Calculated properties

Formula	Space group	System	Method	Remark	Substitution energy E_sub [eV]
In3Al2P5	C2/m	Cd_Al defect, 1-in-6 replacement	r²SCAN	-	0.97
La2C2N4O	C2/c	Ca_La defect, 1-in-8 replacement	GGA-PBEsol	-	3.07
Ca3PtNi8	R-3m	Ba substituting for Ca (20-fold site), 1 in 9	GGA-PBEsol	doubtful: it relaxed to a cell whose proportions differ from the given one's by over 8%	1.10
NbRh4Al5	P4/mmm	Hf_Nb defect, 1-in-4 replacement	GGA-PBEsol	-	-0.36
H-phase Ti2AlC	-	Sc_Ti defect, 1-in-16 replacement	revTPSS	doubtful: it includes the strain energy of another functional's geometry	0.79
Sn2Ge2Si3	Cm	B substituting for Si (site 4 of 6), 1 in 18	r²SCAN	-	1.27
La2IrGe3	Fmmm	Mn substituting for Ir, 1 in 4	GGA-PBEsol	-	1.50
MgAs2	I4_122	Be_Mg defect, 1-in-16 replacement	r2SCAN+D3(BJ)-ATM	-	1.35
Al8C3N4	R-3m	Sb substituting for Al (next to 3 C), 1 in 24	GGA-PBEsol	-	3.55
Y4OsBr4	C2/c	Re substituting for Os, 1 in 4	r2SCAN+rVV10	doubtful: it includes the strain energy of another functional's geometry	0.88
Sb2SSeTe	-	Ge_Sb defect (site 4 of 6) in a sheet, 1-in-18 replacement	r²SCAN	doubtful: the cells may differ in a second way, such as a distortion that only some of them made, so their differences needn't come from the stated change	0.25
SrGaP	Pnma	As_P defect, 1-in-8 replacement	GGA-PBEsol	-	0.07
Hf3TiSe8	P-3m1	Br_Se defect (site 3 of 4), 1-in-24 replacement	r²SCAN	doubtful: it includes the strain energy of another functional's geometry	-0.61
Si7C	Pm	As_Si defect (site 2 of 7), 1-in-28 replacement	AM05	doubtful: it includes the strain energy of another functional's geometry	0.66
wolframite-type scandium tantalate	-	Se_Sc defect, 1-in-4 replacement	r²SCAN	-	10.88
Ta3Sn	Pm-3n	Cr_Sn defect, 1-in-8 replacement	GGA-PBEsol	-	0.51
GdNiZn	P31m	Ag_Ni defect (9-fold site), 1-in-9 replacement	PET-OMat-S (machine-learned potential)	-	0.49
AcCN2F	P21/m	B substituting for C, 1 in 6	r²SCAN	-	1.10
CaHf3Pd12	P4/mmm	W_Hf defect (site 1 of 2), 1-in-6 replacement	optPBE-vdW	-	3.89
Mg2ScZn	I4/mmm	Ta_Sc defect, 1-in-10 replacement	r2SCAN+D3(BJ)-ATM	doubtful	1.71
monoclinic As2Se3	P21/c	Cl substituting for Se (site 1 of 3), 1 in 24	HSE06+D3(BJ)	-	0.60
SrCu	P63/mmc	Zn substituting for Cu (site 2 of 2), 1 in 16	HSE	-	-0.17
BaPd4BiP2	P4/mmm	As_Bi defect, 1-in-4 replacement	r²SCAN	-	-0.08
CeNi2Al3	P6/mmm	Lu_Ce defect, 1-in-6 replacement	PET-OMat-S (machine-learned potential)	-	-0.06
B20 NiSi	P213	Pd substituting for Si, 1 in 16	LDA	doubtful: it includes the strain energy of another functional's geometry	-1.45
Ta4MoSi3C8	P3m1	Ge_C defect (site 4 of 8), 1-in-24 replacement	LDA	doubtful: it includes the strain energy of another functional's geometry	0.28
Ta9Co2S6	P-62m	Fe_Co defect, 1-in-4 replacement	MACE-MPA-0 (machine-learned potential)	-	0.24
CaPdSn	P31m	Ag substituting for Pd (next to 6 Ca and 3 Sn), 1 in 9	r2SCAN+rVV10	-	1.02
Gd4PdGa12	Im-3m	Si_Ga defect (9-fold site), 1-in-24 replacement	MACE-MPA-0 (machine-learned potential)	-	0.25
Ga3Al2P3Sb2	Cm	As_P defect (site 2 of 2), 1-in-9 replacement	HSE	-	0.08
WMoS2Se2	-	As_S defect (next to 2 Mo and 1 W) in a sheet, 1-in-12 replacement	SevenNet-0 (machine-learned potential)	-	1.10
LaCo2	P6/mmm	Lu_La defect, 1-in-8 replacement	r²SCAN	doubtful	-0.25